First-principles data

compound & symmetry & system & functional & remark & result \\
\hline
MgPtNiIn & F-43m & - & WC+SOC & - & density of states within about 0.2 eV of the Fermi energy 0.516 states/eV per atom; mean Fermi speed 6.493 10⁵ m/s \\
K2ScH5 & P4/mmm & at the lattice parameters of K2AlH5 & PBEsol & - & second-order elastic constant C33 118.6 GPa; second-order elastic constant C44 16.45 GPa; Poisson's ratio (Voigt–Reuss–Hill average) 0.302; polycrystalline longitudinal elastic wave velocity vl 5.524 km/s; polycrystalline shear wave velocity 2.943 km/s; Debye temperature ΘD from the average sound velocity 397.4 K \\
Rb3NbO4 & I-42m & under biaxial strain of +3% in the (100) plane & PBEsol & - & mean atomic volume 24 Å3/atom \\
La3Mg4Y & P4/mmm & - & r²SCAN & - & second-order elastic constant C44 37.23 GPa; Poisson's ratio (Voigt–Reuss–Hill average) 0.249 \\
Fe2Co3 & P3m1 & - & r²SCAN & - & magnetic moment per atom 2.2 μ_B/atom \\
BaSb & P63/mmc & - & SCAN+rVV10 & - & mean atomic volume 43 Å3/atom \\
CsTlSnF6 & P312 & - & SevenNet-l3i5 (machine-learned potential) & - & E_f -2.5 eV/atom \\
HfSnS2Te2 & Imma & - & PET-MAD-S 1.6 (machine-learned potential) & - & VRH shear modulus G 20.24 GPa; E_Hill 50.83 GPa; Poisson's ratio (Voigt–Reuss–Hill average) 0.256; polycrystalline longitudinal elastic wave velocity vl 3.157 km/s; polycrystalline shear wave velocity 1.808 km/s; Debye temperature ΘD from the average sound velocity 198.0 K \\
SrPdTe & I41md & - & PBEsol0 & - & theoretical smallest direct gap 1.526 eV \\
CaMgTeSO8 & P3m1 & - & PBEsol & - & conduction-band effective mass 0.54 m_0 \\
Ga6P2AsSb3 & P3m1 & - & PBEsol & without LO-TO splitting & ω_max(Γ) 350 1/cm \\
Hf2NbMn3 & R-3m & - & SCAN & - & theoretical bandgap 0.0 eV \\